{"compound": "aqueous cleavage of the Si-N bond of Si(OSiH3)3-NHSiH3 (a cluster model of silicon oxynitride) by HO2⁻ (keeping its O-O bond)", "system": "3 further explicit waters, etchant at 1 mol/L, associative path", "method": "ωB97M-V/SMD//B3LYP-D4", "remark": "this method missed its lab check; in ωB97M-V/SMD it lies below a neighboring minimum, so is no barrier from that side", "G(TS2) − G(separated reactants) for H transfer at 25 °C [kJ/mol]": 28.9, "ΔG(TS3, Si–N cleavage) vs. separated reactants at 25 °C [kJ/mol]": 26.9}